zinc-blende gallium(III) phosphide (F-43m), Nb at the Ga position, charge +1, spin 1/2, about D2d symmetry, nucleus: P with 4 Ga at 2.35 to 2.37 Å, 5.94 Å from the atom with the most spin, mean of 4 alike; DD-PBE0 on HSE06 geometries (remark: the isotropic part lacks core polarization); A_iso(³¹P) -1.08 MHz; ³¹P anisotropic hyperfine coupling constant b (A∥ = a + 2b) -0.68 MHz
zinc-blende indium(III) phosphide (F-43m), N at the P position paired with H at an interstitial site, charge 0, spin 1/2, about C3v symmetry, nucleus: P with 4 In at 2.56 to 2.59 Å, 4.92 Å from the atom with the most spin, mean of 6 alike; r²SCAN on HSE06 geometries (remark: the isotropic part lacks core polarization); A_iso(³¹P) 6.24 MHz; ³¹P anisotropic hyperfine coupling constant b (A∥ = a + 2b) 1.78 MHz